DFT results

BaFeBr4 [I4122] / r2SCAN+U+rVV10 / average volume per atom 37 A^3/atom
TiCrMn2 [P4/mmm] / r2SCAN / free-carrier plasma frequency 5.39 eV / rms band velocity at the Fermi level 4.96 ×10⁵ m/s / λ × ρ_0 9.02 ×10⁻¹⁶ Ω m² / lowest plasma frequency ω_p 4.86 eV / max. plasma freq. 5.63 eV / electrical resistivity times electron mean free path (ρ·λ) for transport along the best axis 7.87 ×10⁻¹⁶ Ω m²
C8H7F3O [#19] / r2SCAN+rVV10 / density-of-states mass of conduction electrons 3.0 m_0 / effective density of states in the conduction band at room temperature 1.3e+20 cm⁻³ / ΔE to next CB 0.00 eV / hole mass 3.1 m_0 / effective hole mass for density of states calculations 10 m_0 / hole effective density of states (Nv) at room temperature 8.3e+20 cm⁻³
Ni2Sr2Ge [#166] / r2SCAN+rVV10 / Ni quadrupolar coupling constant C_Q (absolute value) 15.6 MHz / highest ν_NQR(Ni) 7.81 MHz / EFG tensor eigenvalue V_zz for Ge 12.3 ×10²¹ V/m² / EFG asymmetry (Ge) 0.00 / Ge quadrupolar coupling constant C_Q (absolute value) 58.1 MHz / highest ν_NQR(Ge) 9.68 MHz
Mn3Sm2Sb4S12 [#2] / r2SCAN / hole mass 11° off [1−10] 1.2 m_0 / m_h* (4° from c) 2.0 m_0 / m_h* (29° from a*) 8.1 m_0
CuMoZrHf [#216] / r2SCAN / incompressibility 149 GPa
Ga3Al8 [C2/m] / r2SCAN / elastic stiffness C11 112 GPa / elastic stiffness C12 65.0 GPa / elastic stiffness C13 62.4 GPa / elastic stiffness C22 122 GPa / elastic stiffness C23 68.3 GPa / elastic stiffness C33 118 GPa
Ga2PdSrGe [#63] / r2SCAN / mean Bader charge on strontium atoms 1.39 e / mean Bader charge on palladium atoms -0.89 e / mean Bader charge on gallium atoms 0.11 e / mean Bader charge on germanium atoms -0.73 e
InAgHfMg [#99] / r2SCAN / Hf 5d electron count per atom (filled states) 3.2 / band center ε_5d − E_F of occupied Hf states -1.78 eV / Ag 4d electron count per atom (filled states) 9.8 / band center ε_4d − E_F of occupied Ag states -5.43 eV / In 5s electron count per atom (filled states) 1.2 / band center ε_5s − E_F of occupied In states -5.97 eV
K2MgC2O6 [#166] / r2SCAN / Mg quadrupolar coupling constant C_Q (absolute value) 2.66 MHz / highest ν_NQR(Mg) 0.797 MHz / EFG tensor eigenvalue V_zz for C 3.06 ×10²¹ V/m² / EFG asymmetry (C) 0.00 / EFG tensor eigenvalue V_zz for O -13.2 ×10²¹ V/m² / EFG asymmetry (O) 0.96
NaGaNb(PO4)3 [R3c] / r2SCAN / mean Bader charge on sodium atoms 0.91 e / mean Bader charge on gallium atoms 2.19 e / mean Bader charge on niobium atoms 3.01 e / mean Bader charge on phosphorus atoms 3.91 e / mean Bader charge on oxygen atoms -1.49 e
Ga2HgSe3S [#1] / r2SCAN+rVV10 / elastic stiffness C24 2.5 GPa / elastic stiffness C25 0.1 GPa / elastic stiffness C26 0.3 GPa / elastic stiffness C34 2.4 GPa / elastic stiffness C35 -2.9 GPa / elastic stiffness C36 -0.1 GPa